Q: What does r²SCAN+rVV10 give for a (001)-oriented polar orthorhombic Hf0.5Zr0.5O2 film (space group Pca2_1) between two short-circuited TaN(110) electrodes (t_FE = 8 cation layers, ordered cations, B1-TaN strained to the FE lattice, abrupt monodomain model, P vs. cubic fluorite) (remark: not checked against measurements)?
A: The out-of-plane E-field in the film (negative if depolarizing) is -4.5 MV/cm.

Task: estimate the LDA on r²SCAN+rVV10 geometries result for monoclinic P21/c HfO2 (001) sandwiched between Ta-terminated TaN(111) electrodes under short-circuit conditions (8 cation planes thick, clamped to the polar phase's lattice, twofold axis a along the polar phase's long axis, rock-salt TaN strained to fit the film, abrupt single-domain model) (remark: not checked against measurements).
Answer: electric field across the film thickness (magnitude) 0.0 MV/cm

Q: What does RPBE on r²SCAN+rVV10 geometries give for a shorted Hf0.5Zr0.5O2-based FeCAP (Pca21 phase, (001) orientation) with CoSi2(001) electrodes terminated by silicon (8 cation planes thick, ordered alloy, fluorite-type CoSi2 strained to fit the film, abrupt single-domain model, polarization counted from cubic fluorite, with 1/2 O removed and 1/2 N added for each outermost cation at its top interface, polarized away from the top interface) (remark: not checked against measurements; the electrode is strained by up to 5.1%)?
A: The out-of-plane E-field in the film (negative if depolarizing) is 0.1 MV/cm.

Q: What does TASK on r²SCAN+rVV10 geometries give for the Pd/o-HfO2/Pd stack in short circuit ((001)-oriented Pca2_1 film, (111)-oriented metal) (monodomain ferroelectric 8 cation layers thick, fcc Pd strained to be commensurate with it, sharp interfaces, zero of polarization at cubic fluorite) (remark: not checked against measurements; the electrode is strained by up to 5.3%; an electrode reconstructed)?
A: The out-of-plane E-field in the film (negative if depolarizing) is 4.5 MV/cm.

Task: estimate the TASK on r²SCAN+rVV10 geometries result for a shorted capacitor of polar (Pca21) Hf0.5Zr0.5O2 (001) between W(110) electrodes (8 cation planes thick, ordered alloy, at +1% biaxial strain, bcc W strained to fit the film, abrupt single-domain model, polarization counted from cubic fluorite) (remark: not checked against measurements).
Answer: out-of-plane E-field in the film (negative if depolarizing) 3.3 MV/cm

Q: What does r²SCAN+rVV10 give for an MFM capacitor at 0 V (ferroelectric: tetragonal P4mm PbTiO3 (001), both electrodes: Cu (001)) (17 cation planes thick, TiO2-terminated, fcc Cu electrodes strained to the film, abrupt single-domain model) (remark: not checked against measurements; the electrode is strained by up to 8.7%; carriers spilled into the film in r2SCAN+rVV10, so barriers and fields reflect a pinned band edge, not the interface)?
A: The out-of-plane E-field in the film (negative if depolarizing) is -3.2 MV/cm.

Task: estimate the RPBE on r²SCAN+rVV10 geometries result for an orthorhombic (Pca2_1) Hf0.5Zr0.5O2(001) ferroelectric capacitor with Ti-terminated TiN(111) electrodes at zero bias (film: 8 cation layers of ordered alloy, electrodes: rock-salt TiN strained to film, model: abrupt and single-domain, P reference: cubic fluorite, top interface: 1/2 F added per outermost cation, P direction: toward top) (remark: not checked against measurements; sensitive to spin).
Answer: out-of-plane E-field in the film (negative if depolarizing) -0.6 MV/cm

Q: What does PBEsol on r²SCAN+rVV10 geometries give for an MFM capacitor at 0 V (ferroelectric: tetragonal P4mm PbTiO3 (001), both electrodes: Fe (001)) (t_FE = 17 cation layers, TiO2-terminated, BCC Fe strained to the ferroelectric's lattice, sharp interfaces, single domain) (remark: not checked against measurements; carriers spilled into the film in r2SCAN+rVV10, so barriers and fields reflect a pinned band edge, not the interface)?
A: The out-of-plane E-field in the film (negative if depolarizing) is -1.5 MV/cm.

Task: estimate the r²SCAN+rVV10 result for (0001)-oriented wurtzite Al0.67Sc0.33N between shorted (110)-oriented molybdenum electrodes (8 cation planes thick, ordered alloy with zigzag chains of the rarer cation, bcc Mo strained to fit the film, single domain, with Ga in place of all the outermost cations at its top interface, polarized away from the top interface) (remark: not checked against measurements; an interface reacted).
Answer: out-of-plane E-field in the film (negative if depolarizing) 4.8 MV/cm

Task: estimate the r²SCAN+rVV10 result for a tetragonal PbTiO3(001) film (space group P4mm) between two short-circuited RuO2-terminated SrRuO3(001) electrodes (17 cation planes thick, ending in PbO, cubic perovskite SrRuO3 strained to fit the film, abrupt single-domain model, with La in place of all the outermost cations at its top interface, polarized away from the top interface, reached by spontaneous reversal from the opposite polarity) (remark: not checked against measurements; sensitive to spin; carriers spilled into the film in r2SCAN+rVV10, so barriers and fields reflect a pinned band edge, not the interface).
Answer: out-of-plane E-field in the film (negative if depolarizing) -2.6 MV/cm

Q: What does PBEsol in Quantum ESPRESSO on r²SCAN+rVV10 geometries give for a shorted capacitor of polar (Pca21) HfO2 (001) between Al(111) electrodes (8 cation planes thick, fcc Al strained to fit the film, abrupt single-domain model, polarization counted from cubic fluorite) (remark: not checked against measurements; the electrode is strained by up to 7.3%)?
A: The out-of-plane E-field in the film (negative if depolarizing) is 1.0 MV/cm.

Q: What does PBEsol on r²SCAN+rVV10 geometries give for a (001)-oriented polar orthorhombic Hf0.5Zr0.5O2 film (space group Pca2_1) between two short-circuited HfN(110) electrodes (t_FE = 8 cation layers, ordered cations, B1-HfN strained to the FE lattice, abrupt monodomain model, P vs. cubic fluorite) (remark: not checked against measurements; the electrode is strained by up to 5.1%; a band edge may be pinned at the Fermi level)?
A: The out-of-plane E-field in the film (negative if depolarizing) is -3.1 MV/cm.

Q: What does PBEsol in Quantum ESPRESSO on r²SCAN+rVV10 geometries give for an MFM capacitor at 0 V (ferroelectric: tetragonal P4mm BaTiO3 (001), both electrodes: Rh (001)) (17 cation planes thick, BaO-terminated, fcc Rh electrodes strained to the film, abrupt single-domain model) (remark: not checked against measurements; a band edge may be pinned at the Fermi level)?
A: The out-of-plane E-field in the film (negative if depolarizing) is 1.2 MV/cm.

Task: estimate the RPBE on r²SCAN+rVV10 geometries result for a shorted capacitor of tetragonal (P42/nmc) ZrO2 (100) between RuAl(110) electrodes (8 cation planes thick, clamped to the polar phase's lattice, pseudocubic indices, fourfold axis in the plane along the polar phase's long axis, CsCl-type RuAl strained to fit the film, abrupt single-domain model) (remark: not checked against measurements).
Answer: electric field across the film thickness (magnitude) 0.0 MV/cm

Q: What does RPBE on r²SCAN+rVV10 geometries give for a shorted capacitor of wurtzite Zn0.67Mg0.33O (0001) between N-ended HfN(111) electrodes (8 cation planes thick, ordered alloy with zigzag chains of the rarer cation, rock-salt HfN strained to fit the film, abrupt single-domain model) (remark: not checked against measurements; an electrode reconstructed; a band edge is near the Fermi level in r2SCAN+rVV10, so carriers may spill into the film)?
A: The out-of-plane E-field in the film (negative if depolarizing) is -3.3 MV/cm.

Q: What does LDA on r²SCAN+rVV10 geometries give for WZ Al0.86B0.14N(0001) between (0001)-oriented titanium plates with no voltage across them (hcp titanium contacts strained to fit a film 8 cation layers thick, ordered alloy with the less common cation in zigzag chains, single polarization domain) (remark: not checked against measurements; an electrode reconstructed; an interface reacted)?
A: The out-of-plane E-field in the film (negative if depolarizing) is 0.1 MV/cm.

Task: estimate the r²SCAN+rVV10 result for a (001)-oriented polar orthorhombic Hf0.5Zr0.5O2 film (space group Pca2_1) between two short-circuited RuAl(110) electrodes (8 cation planes thick, ordered alloy, CsCl-type RuAl strained to fit the film, abrupt single-domain model, polarization counted from cubic fluorite, with 1/2 O removed and 1/2 N added for each outermost cation at its top interface, polarized away from the top interface) (remark: not checked against measurements).
Answer: out-of-plane E-field in the film (negative if depolarizing) 0.0 MV/cm

Q: What does r²SCAN+rVV10 give for the Ru/o-Hf0.5Zr0.5O2/Ru stack in short circuit ((111)-oriented Pca2_1 film, (0001)-oriented metal) (6 cation planes thick, ordered alloy, hcp Ru strained to fit the film, abrupt single-domain model, polarization counted from cubic fluorite, with Sn in place of all the outermost cations at its top interface, polarized away from the top interface) (remark: not checked against measurements; the film became distorted at an interface)?
A: The out-of-plane E-field in the film (negative if depolarizing) is -2.5 MV/cm.

Task: estimate the PBEsol on r²SCAN+rVV10 geometries result for a shorted capacitor of wurtzite Ga0.67Sc0.33N (0001) between N-ended ZrN(111) electrodes (8 cation planes thick, ordered alloy with zigzag chains of the rarer cation, rock-salt ZrN strained to fit the film, abrupt single-domain model) (remark: not checked against measurements; an electrode reconstructed).
Answer: out-of-plane E-field in the film (negative if depolarizing) -7.8 MV/cm

Q: What does PBEsol on r²SCAN+rVV10 geometries give for the Mo/o-ZrO2/Mo stack in short circuit ((001)-oriented Pca2_1 film, (110)-oriented metal) (8 cation planes thick, bcc Mo strained to fit the film, abrupt single-domain model, polarization counted from cubic fluorite, with 1/2 O added and 1/2 H added for each outermost cation at its top interface, polarized toward the top interface) (remark: not checked against measurements)?
A: The out-of-plane E-field in the film (negative if depolarizing) is -0.3 MV/cm.

Task: estimate the r²SCAN+rVV10 result for a shorted capacitor of wurtzite Al0.67Sc0.33N (0001) between Ru(0001) electrodes (8 cation planes thick, ordered alloy with zigzag chains of the rarer cation, hcp Ru strained to fit the film, abrupt single-domain model, with 2/3 N added for each outermost cation at its top interface, polarized away from the top interface) (remark: not checked against measurements).
Answer: out-of-plane E-field in the film (negative if depolarizing) -4.7 MV/cm

Q: What does RPBE on r²SCAN+rVV10 geometries give for the Zr/o-Hf0.5Zr0.5O2/Zr stack in short circuit ((001)-oriented Pca2_1 film, (0001)-oriented metal) (8 cation layers, ordered alloy, hcp Zr strained to match the film, abrupt interfaces, single domain, polarization referenced to cubic fluorite) (remark: not checked against measurements; the electrode is strained by up to 6.6%; an electrode reconstructed)?
A: The out-of-plane E-field in the film (negative if depolarizing) is 3.3 MV/cm.

Task: estimate the RPBE on r²SCAN+rVV10 geometries result for the Mo/o-HfO2/Mo stack in short circuit ((001)-oriented Pca2_1 film, (110)-oriented metal) (8 cation planes thick, bcc Mo strained to fit the film, abrupt single-domain model, polarization counted from cubic fluorite, with 1/2 H added for each outermost cation at its top interface, polarized toward the top interface) (remark: not checked against measurements).
Answer: out-of-plane E-field in the film (negative if depolarizing) 1.8 MV/cm

Task: estimate the TASK on r²SCAN+rVV10 geometries result for an orthorhombic (Pca2_1) ZrO2(001) ferroelectric capacitor with N-terminated TiN(111) electrodes at zero bias (d = 8 cation planes, B1-phase TiN strained to be commensurate with the film, one domain, abrupt junctions, P referred to the cubic fluorite parent phase) (remark: not checked against measurements; an electrode reconstructed).
Answer: out-of-plane E-field in the film (negative if depolarizing) 9.7 MV/cm